DFT results

[DFT (r2SCAN)] amorphous InZnO_x (In/Zn = 2/1), In atom (with a share of the trapped electrons; neighbours O at 2.12, 2.15, 2.18 and 2.22 Å; nearest metal In at 2.78 Å; 1.96 Å from the defect) at an O vacancy (charge 0; the missing O was bonded to 3 In; nearest metals In at 1.9 Å, In at 2.0 Å, In at 2.5 Å, Zn at 3.0 Å and Zn at 3.1 Å) (remark: such values missed their lab check, which had only other elements; a learned potential made the glass): ¹¹⁵In quadrupolar coupling constant C_Q = -147 MHz, EFG asymmetry parameter η = 0.49
[r2SCAN+rVV10] antipolar Pbca phase of HfO₂ with Ba substituted on 6.25% of the cation sites and 3.12% of the O sites vacant for charge compensation, Hf₃₀Ba₂O₆₂ SQS supercell, one configuration, matched to the polar phase's (111) plane at +2% biaxial strain, own lowest-energy orientation: average Bader charge of Ba = 1.54 e, average Bader charge of Hf = 2.72 e, average Bader charge of O = -1.37 e
[r2SCAN+rVV10] uncovered (111) face of iridium, band of the skeletal bend at C bonded to three Ir and O (mixed with the antisymmetric Ir-C stretch of C bonded to three Ir and O; skeletal bend at Ir bonded to C and 9 Ir; one mode per cell) at the reacting site after the step CoCp(CO)2 → Co(C5H5)(CO)* + CO*, supercell cross-section 1.0 nm² (remark: not checked against measurements; the product may have lower forms): infrared intensity I_⊥ (per cell, field perpendicular to the surface plane) = 0.2 km/mol
[DFT (LDA)] wurtzite AlN:Mg,Zr (12.5 cation% Mg, 12.5 cation% Zr, substituted as whole cation columns along c), unstressed, Al₃₆Mg₆Zr₆N₄₈ simulation cell, collective (uniform) polarization switching through a layered hexagonal intermediate structure (remark: the same calculation in r2SCAN+rVV10 missed its lab check; real films switch at far lower fields): theoretical intrinsic coercivity from the steepest slope of the polarization-reversal path, forward = 18.2 MV/cm, backward-switching intrinsic E_c, from the steepest gradient of the energy–polarization path = 17.5 MV/cm
[PBE0-D3(BJ) on r2SCAN+rVV10 geometries] hydrogenated amorphous silicon-carbon alloy (a-SiC:H) with 42 at.% H (model composition Si₄₀C₄₄H₆₀), reaction Si-Si + CH3OH → Si-OCH3 + H-Si of one molecule with one Si-Si bond, bond length 2.4 Å, site chosen for a low transition state and low product, attacked atom Si (3 C, 1 Si), leaving atom Si (3 C, 1 Si, at 96°, 101° and 118° to the bond) (remark: barely checked against measurements; the glass is a bond-switching model; probably about 0.2 eV too low, to judge by coupled cluster on molecules): ΔE‡ (relative to the separated gas molecule and glass) = 1.30 eV, transition-state energy above the molecule's lowest state beside the bond = 1.75 eV
[r2SCAN on r2SCAN+rVV10 geometries] Si(111) surface with each topmost Si atom capped by one OH, O atom (in Cl2MoO2; bonded to Mo; accepting an H bond from O) of reacted MoO2Cl2 (split into Cl2MoO (on O) and O (on Si)), coverage 0.87 × 10¹⁴ cm⁻² (remark: an idealized termination; other products may be lower; less sure, as electrons probably drifted into a level that the hole pulls down): O Bader charge (core-hole state, incl. hole charge) = -0.56 e, screening electrons gained by the adsorbate with the core hole (Bader count, which overstates charge transfer) = 0.31
[ωB97M-V/SMD//B3LYP-D4] F⁻ attack with NH₄⁺ on the Ge-Ge bond of GeH₂(OH)-GeH₃ in aqueous solution (germanium cluster model), 3 additional explicit water molecules, 1 M preassociated etchant, associative pathway (remark: this method missed its lab check; no saddle was found, so a constrained structure stands in for it): G_rel of the 1st TS (forming Ge–F bond, 25 °C, zero at separated reactants) = 46.8 kJ/mol
[DFT (r2SCAN)] amorphous GaZnO_x (Ga/Zn = 1/1), O atom (bonded to 1 Ga and 3 Zn at 1.87 to 2.14 Å), defect-free, melt-quenched sample 3 (remark: such values missed their lab check; a learned potential made the glass): ¹⁷O quadrupole coupling C_Q (eQV_zz/h) = 2.93 MHz, EFG asymmetry parameter η = 0.86
[HSE06 ΔSCF on r2SCAN geometries] amorphous InZnO_x (In/Zn = 5/1), In atom (with a share of the trapped electrons; neighbours O at 2.18, 2.25, 2.28, 2.30 and 2.41 Å; nearest metal In at 3.14 Å; 1.65 Å from the defect) at an O vacancy (charge 0; the missing O was bonded to 3 In; nearest metals In at 1.7 Å, In at 1.8 Å, In at 2.1 Å, In at 3.5 Å and In at 3.8 Å) (remark: not checked against measurements; a learned potential made the glass; it may ionize in a larger cell): indium 3d core-level binding energy minus its mean value in the film without defects = -0.07 eV
[LAK on r2SCAN geometries] am-Ga₂O₃, H atom (neighbours Ga at 1.54 Å (which has 3 O); nearest O at 2.45 and 2.63 Å) at an O vacancy holding one H (charge -1; as H on metal; the missing O was bonded to 3 Ga; nearest metals Ga at 1.7 Å, Ga at 1.9 Å, Ga at 2.1 Å, Ga at 3.1 Å and Ga at 3.3 Å) (remark: such values missed their lab check, which had only other elements; a learned potential made the glass; metals trap two of the electrons; includes a lasting rearrangement of the glass): C_Q(²H) = 0.085 MHz, EFG asymmetry parameter η = 0.11
[r2SCAN+rVV10] bare Rh(111), band of the skeletal bend at CH bonded to two C and Co (mixed with the antisymmetric Co-C stretch of CH bonded to two C and Co; 2 modes per cell) at the reacting site after the step CoCp(CO)2 → Co(C5H5)(CO)* + CO*, 1.0 nm² cell (remark: the product may have lower forms): band composition (share of the assigned motion) = 73 %
[hybrid DFT (HSE06)] ordered In₀.₇₅Al₀.₂₅As (P4̄3m, #215), Re_In defect, chemically ordered alloy: lowest stable charge state q = 0.00 e